Calculated properties

1. BeGaAlTe₄ (#82), neutral V_Te, 35-atom supercell: HSE06 hybrid DFT calculated largest gap near EF 1.654 eV, calculated energy gap between occupied and unoccupied states 1.654 eV
2. Mo₃VS₆Se₂ (#187), neutral Mo_S (site 2 of 3), 36-atom supercell: DFT-LDA (remark: doubtful: the moment doesn't fit the electron count, so bands are partly filled on this k-mesh) total spin magnetic moment of the cell 4.614 μ_B, highest spin magnetic moment among all atomic sites 1.717 μ_B
3. Au2Ag3Zn6 (C2/m), (100) surface, 12.5 Å film: r2SCAN meta-GGA (remark: doubtful) WF 4.37 eV
4. Sr2CaMoO6 (P21/c), Ta substituting for Mo, 1 in 4: vdW-DF2 total spin magnetic moment of the cell 1 μ_B, highest spin magnetic moment among all atomic sites 0.178 μ_B
5. PtSSe, I_Se (site 3 of 4) in a sheet, 1 of 12 replaced: HSE06 hybrid DFT (remark: doubtful) WF 4.60 eV
6. ZrCoC (#189), (10-10) face, film thickness 5.1 Å: HSE12s (remark: doubtful: it includes the strain energy of another functional's geometry) γ_surf 2.16 J/m²
7. Ca₃MgIn₁₂ (#123), neutral Caᵢ, vs. pure elements, 32 atoms/cell: HSE06 hybrid DFT (remark: doubtful: it includes the strain energy of another functional's geometry) formation enthalpy 0.60 eV
8. YSc₂Al₃N₆ (#164), P_N (next to 6 Al), 1 of 24 replaced: GGA-PBEsol a 3.111 Å, unit-cell edge length c 15.19 Å, average bond length at the dopant site (6 nearest neighbors) 2.307 Å, relative change in volume per atom 3.615 %
9. Hf₂TiSiC₄ (#156), (11-20) face, film thickness 6.8 Å: r2SCAN meta-GGA γ_surf 1.74 J/m²
10. Pt₃S₂Se₂Te₂ (#156), neutral V_S (site 1 of 2), 36-atom supercell: HSE06+D3(BJ) DOS within ~0.4 eV of EF 0.236 states/eV per atom
11. K₂Ni₃Se₄ (#70): PET-OMat-S (machine-learned potential) ΔEf -0.63 eV/atom
12. AuHf (#129), (001) face, film thickness 6.3 Å: DFT-LDA (remark: doubtful: it includes the strain energy of another functional's geometry) γ_surf 3.21 J/m²
13. LaNiAu₂ (#63), (001) face, film thickness 15.0 Å: HISS DOS within ~0.2 eV of EF 0.331 states/eV per atom
14. sodium gadolinium sulfide (NaGdS₂) (#166): HSE12 highest spin magnetic moment among all atomic sites 6.874 μ_B
15. SnSi7C2 (Cm), neutral Si vacancy (site 4 of 7), 30-atom cell: r2SCAN meta-GGA (remark: doubtful: the result may have an error that comes from the set-up or the analysis) average nearest-neighbor outward relaxation at the defect site 0.245 Å
16. ordered Si₀.₅Sn₀.₅ (#25): HSE06 hybrid DFT calculated largest gap near EF 0.300 eV, calculated energy gap between occupied and unoccupied states 0.300 eV
17. Sc₂Ag₃ (#139), Cd_Ag (next to 9 Ag and 5 Sc), 1 of 15 replaced: optB88-vdW DOS within ~0.4 eV of EF 0.753 states/eV per atom
18. ordered In₀.₆Ga₀.₄P₀.₆Sb₀.₄ (#8), (010) face, film thickness 8.4 Å: r2SCAN+D4 VBM depth below vacuum 5.18 eV
19. ZrNi₂Ga, thin film exposing the (110) face, about 8 Å thick, with indium in place of the outermost gallium: WC DOS within ~0.2 eV of EF 0.659 states/eV per atom
20. La₃Co₂Ge₄ (#12), Bi_Ge (3-fold site), 1 of 12 replaced: HSE06 hybrid DFT DOS within ~0.4 eV of EF 0.403 states/eV per atom
21. Ti6VSb2 (P-62m), neutral Sb vacancy, 27-atom cell, from the pure elements: SevenNet-0 (machine-learned potential) formation enthalpy 3.05 eV
22. aluminum trichloride (AlCl₃) (#148), freestanding sheet, N = 2 layers: HLE17 CBM depth below vacuum 3.49 eV
23. Y₂HfP₃ (#164), neutral V_Y, vs. pure elements, 24 atoms/cell: r2SCAN meta-GGA formation enthalpy 5.34 eV
24. La₃Ir₈In (#160), Sn_In, 1 of 4 replaced: GGA-PBEsol DOS within ~0.4 eV of EF 0.937 states/eV per atom
25. TaVMoC₂ (#160), neutral Vac_Mo, 35-atom supercell: r2SCAN+SOC DOS within ~0.4 eV of EF 0.507 states/eV per atom
26. K2OsO2F4 (C2/m): HSE06 hybrid DFT (remark: doubtful: two programs disagree under PBEsol) average volume per atom 15.6 Å³ per atom
27. La₂FeIr₄Ge₃ (#115), neutral Ir_La, vs. pure elements, 30 atoms/cell: r2SCAN meta-GGA (remark: not the ground state) formation enthalpy 5.47 eV
28. Zr3Zn3N (Fd-3m): rev-vdW-DF2 (remark: doubtful: it includes the strain energy of another functional's geometry) ΔEf -0.83 eV/atom
29. Pt₄Pd₅In₄ (#2), Ga_In, 1 of 8 replaced: HSE06 hybrid DFT (remark: doubtful: it includes the strain energy of another functional's geometry) substitutional energy -0.14 eV
30. BaSr₂Si₃O₉ (#160): HSE06 hybrid DFT (remark: doubtful: two programs disagree under PBEsol) reciprocal of the direction-averaged inverse hole effective mass 1.533 m0
31. NbIr7 (Fm-3m), neutral C interstitial, 32-atom cell, Ir-rich: OFR2 (remark: doubtful: it includes the strain energy of another functional's geometry) formation enthalpy 2.00 eV
32. metallic rhodium (Rh) (#166), (0001) face, film thickness 13.1 Å: HSE06 hybrid DFT WF 4.86 eV; vs lab value: Rh (phase not stated): work function = 4.8 eV (Richardson constant also fitted, thermionic emission)